formula	space group	case	theory	result
Pt-Ni compound Pt$_{2}$Ni$_{3}$	-	(100) film, ~8 Å slab cut parallel to {211} of the cubic parent structure, with Au occupying the outermost Pt sites	LDA	magnetization M 0.46 μB/atom
orthorhombic Sb$_{3}$O$_{7}$F	Cmmm	-	PBE	average volume per atom 12.4 Å^3/atom